Computed values

Crystal, Symmetry, Functional, Incompressibility [GPa]
Ba2Nb4O7, I4/mmm, r2SCAN meta-GGA, 86
Sc15Pd4Al5, R3m, r2SCAN meta-GGA, 82
As1 Sn1 V3 W13, I4mm, r2SCAN meta-GGA, 216
As5 Bi1 Ga9 Ge2 Si1, C2, r2SCAN meta-GGA, 63
MgV2F12, R-3, r2SCAN+U+rVV10, 24
Br5 Ir1 Sn1, P2_1, r2SCAN meta-GGA, 7
Sr4Ga2O6Te, I4/mmm, r2SCAN+rVV10, 98
Hf1 N2 Zn1, P3m1, r2SCAN meta-GGA, 200
As1 La1 S1 Sr1, R3m, r2SCAN+rVV10, 59
Ca2 Te3 Tl2, R-3m, r2SCAN meta-GGA, 24
Ca1 Pd5 Te2, I4/mmm, DFT (PBEsol), 61
S3 V2, P2_1/m, r2SCAN meta-GGA, 74